Calculated properties

* gaseous [InCl3]2, name: indium trichloride dimer: binary-encounter-Bethe (BEB) theory on G0W0 levels//ωB97X-D3(BJ) (remark: this method missed its lab check) peak total electron-impact ionization cross section 26.4 Å²
* V_N defect in the interface region of Si3N4 on GaN(1-100), distance into GaN from interface 2: 0.5 Å, first coordination shell of 3 Ga and 1 Si: r2SCAN meta-GGA (remark: one site in one model; includes a wider rearrangement of the stack; involves a charge at which the stack's own anions bond to each other; not converged with the cell's size; the same calculation in HSE06 missed its lab check) effective correlation energy U (charge +2) -0.79 eV
* amorphous In-Ga-Zn oxide (In:Ga:Zn = 3:1:2), O atom (neighbours Zn at 1.95 Å (which has 4 O), In at 2.01 Å (6 O), In at 2.06 Å (6 O); 2.41 Å from the defect) at an O vacancy with one H 3.6 Å away (charge -1; as H on metal; the missing O was bonded to 3 In and 1 Ga; the metals nearest to the vacant site are Zn at 1.5 Å, Ga at 1.6 Å, In at 2.5 Å, Zn at 2.8 Å and Zn at 3.5 Å): LAK ΔSCF on r²SCAN geometries (remark: not checked against measurements; a learned potential made the glass; it may ionize in a larger cell; metals trap two of the electrons, and in HSE06 such forms are almost never as stable as charge +1; without the cell's charged background, about 0.2 eV higher per unit of positive charge) core-level O 1s binding-energy shift (relative to its element's mean in the defect-free film) -1.01 eV
* alpha-aluminium oxide (R-3c, rhombohedral), interstitial hydrogen atom paired with a gallium substitutional on aluminum, spin magnetic moments of 1 and 0 μB in charge states -2 and -3, respectively, metastable in charge state -3: r2SCAN meta-GGA (remark: the pair isn't bound at some charges; one charge would lose its carrier to a band; such barriers missed their lab check, and real ones can be far lower) classical capture barrier from the configuration-coordinate curves (electron capture at charge -2) 0.42 eV
* amorphous InZnO_x (In/Zn = 1/1), O atom (bonded to 3 In and 1 Zn; 3.46 Å from the defect) at an O vacancy (charge 0; the missing O was bonded to 1 In and 2 Zn; nearest metals In at 1.2 Å, Zn at 1.8 Å, Zn at 1.8 Å, In at 3.4 Å and Zn at 3.5 Å): r2SCAN meta-GGA (remark: such values missed their lab check; a learned potential made the glass) quadrupole coupling C_Q of ¹⁷O -2.58 MHz, field-gradient asymmetry η 0.75
* rock salt lead sulphide, palladium substitutional on lead: r²SCAN+rVV10 with HSE06 band edges (remark: this method missed its lab check) highest stable charge 0.00 e, lowest stable charge -2 e
* elementary step N2H4* → NH2NH* + H* on O-covered Ru(0001) with 5.9 preadsorbed O atoms per nm², 1.02 nm² of surface per periodic cell: optB88-vdW//rev-vdW-DF2 (remark: not checked against measurements) reaction energy (each species adsorbed separately) -0.15 eV
* amorphous Al2O3 on amorphous InGaZnO4, In atom (bonded to 1 H at 1.92 Å and 5 O at 2.06 to 2.40 Å; bonded to the added H; 6.3 Å into the amorphous InGaZnO4 from the interface) at an O vacancy with added 2 H (charge +2; 6.8 Å into the amorphous InGaZnO4 from the interface) in a stack: r²SCAN ΔSCF on HSE06 geometries (remark: atoms' shifts narrowly missed their lab check; one small model of the interface; includes a wider rearrangement of the stack; atoms move off their sites) core-level In 3d binding-energy shift (relative to the mean line inside the amorphous InGaZnO4 without the defect) 0.84 eV
* amorphous GaZnO_x (Ga/Zn = 5/1), O atom (bonded to 2 Ga and 1 Zn; 3.49 Å from the defect) at an O vacancy (charge 0; the missing O was bonded to 3 Ga; nearest metals Ga at 1.5 Å, Ga at 1.6 Å, Ga at 2.3 Å, Ga at 3.4 Å and Ga at 3.4 Å): LAK on r²SCAN geometries (remark: such values missed their lab check; a learned potential made the glass) quadrupole coupling C_Q of ¹⁷O 3.77 MHz
* reaction AlH(N(CH3)2)* → AlH* + N(CH3)2* on Al/Cu-terminated θ-CuAl2(101): optB88-vdW//rev-vdW-DF2 (remark: the same calculation in rev-vdW-DF2 missed its lab check) activation barrier from the adsorbed reactant 0.95 eV
* rutile tin(IV) oxide, ruthenium substitutional on tin, charge 0, spin 1, about D2h symmetry, nucleus: O with 1 Ru at 1.99 Å and 2 Sn at 2.10 Å, 1.99 Å from the atom with the most spin, mean of 2 alike: PBEsol on HSE06 geometries isotropic ¹⁷O hyperfine coupling a 0.69 MHz, axial ¹⁷O hyperfine coupling b (A∥ = a + 2b) -5.85 MHz, quadrupole coupling eQVzz/h of ¹⁷O 6.02 MHz, net spin on the atom (in its Voronoi cell) 0.110 electrons
* isolated slab with 8 metal-atom layers built from bulk ferroelectric Pca21 Hf0.5Zr0.5O2 in the (011) orientation, [001] polar axis, layer-by-layer Hf/Zr ordering, biaxial strain ε = +1.5%, adsorbate-free: PBEsol on r²SCAN+rVV10 geometries (remark: not checked against measurements) energy of the equally strained crystal that it was cut from relative to the bulk monoclinic (P21/c) phase without strain 74.2 meV per cation
* initially bare monoclinic WO3(001), after adsorbing 0.9 HCl per nm², 1.08 nm² cell: rev-vdW-DF2//r²SCAN+rVV10 shift of the vacuum level from the unmodified surface (against the potential deep in the slab) 0.17 eV
* short-circuited TiN(111)/Pca2_1-Hf0.5Zr0.5O2(001)/TiN(111) heterostructure with each electrode terminated by its Ti plane, 8 cation planes thick, ordered alloy, rock-salt TiN strained to fit the film, single domain, polarization counted from cubic fluorite, with Ga in place of all the outermost cations and 1/2 O removed for each outermost cation at its top interface, polarized away from the top interface: RPBE on r²SCAN+rVV10 geometries (remark: not checked against measurements; an interface reacted; the film became distorted at an interface) out-of-plane electric field in the film (negative if it opposes the polarization) -9.6 MV/cm
* ruthenium monosilicide (Pm-3m, cubic), diffusion of interstitial iodine, lowest-energy state has I occupying a Si site with that Si displaced, partial pressures of HI and H2 both 1 bar, assuming dilute solution and no compound: r²SCAN+rVV10 + harmonic transition-state theory on rescaled r²SCAN geometries and vibrations (remark: not checked against measurements; the small cell strains the interstitial, raising its energy; the small cell strains the saddle, raising its energy; one saddle of the network is mostly a move of host atoms, with an assumed prefactor) log10 of the permeability in atoms/(m s) (100 °C) -176.7, log10 of the permeability in atoms/(m s) (400 °C) -90.5, log10 of the permeability in atoms/(m s) (800 °C) -50.4
* c-elemental silicon, platinum on a lattice site paired with nitrogen on a lattice site, spin state with total moment 0 μB for defect charge +1 and 1 μB for defect charge 0: r2SCAN meta-GGA (remark: one charge is never the lowest (negative U); this method missed its lab check) transition level above valence band (+1/0) 0.35 eV, transition level below conduction band (+1/0) 0.43 eV
* the gas-phase dissociative electron attachment e⁻ + ScH(NEtMe)2 → ScH(NEtMe)⁻ (rearranged) + NEtMe: r²SCAN-D4//ωB97X-D3(BJ) (remark: not checked against measurements) thermochemical threshold energy at 0 K 2.99 eV
* rearranged form of amorphous HfO2 with F, then modified (O replaced by 2 F: 3.3 per nm²), recoil ejection of HfF from the surface, kick along the outward normal to the group HfF as a whole, which has 1 Hf-O and 5 Hf-F bonds to the surface and whose Hf lies 2.21 Å below the highest atom, 1.19 nm² cell at 0 K, one trajectory after a recoil of 15.31 eV, the departing fragment being the kicked atoms with any ligands that hung on them, less any that have broken away: r²SCAN molecular dynamics (remark: may be off, as the trajectory didn't conserve energy well; a learned potential made the glass) force pulling the departing fragment back (at 140.55 fs) -2.10 eV/Å, force pulling the departing fragment back (at 164.54 fs) -0.93 eV/Å, force pulling the departing fragment back (at 188.53 fs) 0.70 eV/Å, force pulling the departing fragment back (at 209.53 fs) 1.80 eV/Å, force pulling the departing fragment back (at 236.53 fs) 2.78 eV/Å
* low quartz (silicon(IV) oxide), sulfur substitutional on oxygen paired with a boron substitutional on silicon, charge 0, spin 1/2, about C1 symmetry, nucleus: O with 2 Si at 1.61 to 1.62 Å, 2.93 Å from the atom with the most spin: HSE06 hybrid DFT net p spin on the atom (in its PAW sphere) 0.021 electrons
* wurtzite AlN (P63mc), Ca on Al's site next to O on N's site, charge +1, spin 1/2, about C1 symmetry, nucleus: Al with 4 N at 1.85 to 1.90 Å, 1.9 Å from the atom with the most spin: PBEsol on HSE06 geometries (remark: the isotropic part lacks core polarization) isotropic ²⁷Al hyperfine coupling a -19.0 MHz, axial ²⁷Al hyperfine coupling b (A∥ = a + 2b) 0.43 MHz
* aqueous cleavage of the Hf-O bond of HfF3-OSi(OH)3 (a cluster model of a silicate of Hf) by water, neat H₂O, hydrolytic route, 3 added explicit H₂O: r²SCAN-D4/SMD//B3LYP-D4 (remark: this method missed its lab check; the metal has fewer neighbors than in many solids, so may react far more easily than its film; the metal may hold too few waters; ωB97M-V's barriers on metals are below measured ones; forms with a further bridge, which can be much lower, were left out) Gibbs energy barrier at 25 °C (largest rise from the reactants or any minimum reached first) 57.0 kJ/mol, log10 of the Eyring rate per bond in s⁻¹ (25 °C, in pure water) 2.8
* bare AlSb(110), reaction Al(CH3)3(g) → Al(CH3)2* + CH3* (dissociative adsorption; Al(CH3)2 goes to the Sb atom and CH3 to the Al atom) at two bonded surface atoms (bare Al and bare Sb), cell cross-section 1.61 nm² parallel to the surface: transition-state theory on RPBE//r²SCAN+rVV10 (remark: r2SCAN+rVV10 missed its lab check on barriers) log10 of the rate of crossing the barrier in s⁻¹ (from the gas at 1 Torr, per free site, 700 °C) 0.6
* tantalum(III) nitride (P-62m, hexagonal), ruthenium substitutional on nitrogen, chemical potentials bounded by the elemental phases or spontaneous vacancy formation, competing compounds not considered: PBEsol on r²SCAN geometries (remark: not checked against measurements; may not be converged with the cell's size) solution energy (Ta-rich, Ru from bulk Ru) 5.31 eV, solution energy (N-rich, Ru from bulk Ru) 8.00 eV
* SiH3SiH2SiH2 adsorbed on Si-terminated PtSi(011) (axes b < a < c) precovered with 3.8 CH2CHCH2 per nm², 1.58 nm² of surface per periodic cell: rev-vdW-DF2 (remark: this method missed its lab check on clean surfaces) formation energy (against SiH4(g) and H2(g)) -0.57 eV, change in adsorption energy from the clean surface (positive if weaker) 0.49 eV